Simulation summary

r²SCAN with a full core hole predicts that an O atom (neighbours Zn at 1.97 Å (which has 4 O), Zn at 2.03 Å (4 O), In at 2.11 Å (6 O), In at 2.19 Å (6 O)) in InGaZnO₄ with an amorphous structure (defect-free, melt-quenched sample 1, broadened by 1 eV, energy scale aligned to the experimental peak of ZnO) (remark: not checked against measurements; a learned potential made the glass) has a peak cross-section of the O K-edge absorption (1st of 3 peaks) of 1.09 Mb, a peak cross-section of the O K-edge absorption (2nd of 3 peaks) of 0.84 Mb and a peak cross-section of the O K-edge absorption (3rd of 3 peaks) of 0.58 Mb.
r²SCAN predicts that an O atom (bonded to 4 In; to 3 In without the defect; 3.54 Å from the defect) at an O vacancy holding one H (charge -1; as H on metal; the missing O was bonded to 3 In and 1 Ga; nearest metals Ga at 1.3 Å, In at 1.7 Å, In at 2.6 Å, In at 2.6 Å and In at 3.7 Å) in amorphous In-Ga oxide (In:Ga = 3:1) (remark: not checked against measurements; a learned potential made the glass; metals trap two of the electrons, and in HSE06 such forms are almost never as stable as charge +1; without the cell's charged background, about 0.2 eV higher per unit of positive charge; with the core hole its sign may differ) has an initial-state O 1s binding-energy shift (relative to its element's mean in the defect-free film) of 0.15 eV and an initial-state O 1s binding-energy shift (relative to the same atom without the defect) of 0.18 eV.
HSE06-D3(BJ)//r²SCAN+rVV10 gives the reaction [C8H17O3P]H* + Ru(EtCp)2 → [C8H17O3P]Ru(EtCp)* + EtCpH (Ru(EtCp)2 = bis(ethylcyclopentadienyl)ruthenium) at a full inhibitor layer of octylphosphonic acid (bound by OctPO3H2 + OH* → PC8H18O3* + H2O; 0.7 per nm²) on methylated a-SiO₂ representing SiOCH, with surface densities of 2.8 nm⁻² for Si-CH₃ and 1.4 nm⁻² for OH (supercell area of 1.45 nm²) (remark: not checked against measurements; an unconfirmed saddle; one patch of a glass that a learned potential made; the slab may have a lower form) a transition-state energy (relative to the separated reactants) of 1.34 eV and an activation barrier (from the adsorbed state) of 2.35 eV.
RPBE on r²SCAN geometries gives Li on Ru's site at the top of the slip by 1/3[-12-10] on (10-10) in Ru [P63/mmc] (remark: not checked against measurements) a segregation energy (on the site nearest the fault plane, negative if bound) of -0.408 eV and a segregation energy (on the lowest site near the fault, negative if bound) of -0.474 eV.
r²SCAN+rVV10 predicts that the reaction O-H* + SiMe3(NMe2) → O-SiMe3* + HNMe2 (first ligand exchange) on hydroxylated monoclinic HfO2(-111), with 2.3 terminal OH, 2.3 bridging OH and 2.3 H2O per nm² (simulation cell of area 1.31 nm²) (remark: this method missed its lab check on barriers; a higher saddle may lie on the way; a lower path may exist) has an activation barrier (from the adsorbed state) of 0.55 eV and a transition-state energy (relative to the separated reactants) of -0.27 eV.
rev-vdW-DF2//r²SCAN+rVV10 predicts that the reaction Si3H8(g) → Si3H7* + H* (dissociative adsorption) at two neighbouring rebonded atoms at a step's foot (bare Si and bare Si) on Si(001)-(2×1) with SB steps having rebonded edges and H passivation away from the reaction site (surface supercell of 4.73 nm²) (remark: not checked against measurements) has an adsorption energy before reaction (negative if bound) of -0.83 eV and a reaction energy (from the separated reactants to the product) of -2.73 eV.
harmonic transition-state theory on optB88-vdW//rev-vdW-DF2 gives BCl(a) + H(a) → HCl(a) + B(a) on Ir(111) (remark: the same calculation in rev-vdW-DF2 missed its lab check on barriers; only an estimate, as no saddle converged) a log10 of the forward rate constant in s⁻¹ (200 °C, per site at unit coverages) of -7.1, a log10 of the forward rate constant in s⁻¹ (300 °C, per site at unit coverages) of -3.6, a log10 of the forward rate constant in s⁻¹ (400 °C, per site at unit coverages) of -1.1 and a log10 of the backward rate constant in s⁻¹ (300 °C, per site at unit coverages) of 11.3.
HSE06-D3//r²SCAN+rVV10 gives HF adsorbed on bare amorphous Al2O3 (coverage 0.90 per nm², reacted: split into F (on Al) and H (on O), 1 F-H bond opened) (remark: not checked against measurements; one small patch, and a learned potential made the glass; other products may be lower) a reactive adsorption energy from the gas (negative if exothermic) of -2.52 eV.
r²SCAN gives wurtzite AlN with Sc on 33.3% of the cation sites, with the dopants filling adjacent basal planes in turn (stress-free, Al32Sc16N48 cell) a longitudinal sound speed along c at open circuit of 9.40 km/s.
HSE predicts that a near-interface oxygen vacancy at SiO₂/4H-SiC(112̄0) (2.2 Å into the amorphous SiO2 from interface 2, at a site bonded to 2 Si, Fermi level at the VBM of 4H-SiC, against O2 molecules) (remark: one site in one model; not converged with the cell's size; not checked against measurements) has a formation energy (charge +2) of 6.41 eV.
HSE06-D3(BJ)//r²SCAN+rVV10 predicts that the reaction Al(hfac)2* + F* + Hhfac(g) → Al(hfac)3* + HF(g) at a top Al atom (originally bonded to 5 F) on amorphous AlF₃ model (cell area 1.39 nm²) (remark: not checked against measurements; a state may be metastable; crowded by its periodic images; one site of one small amorphous model) has a reaction energy of the ligand's uptake of 0.72 eV.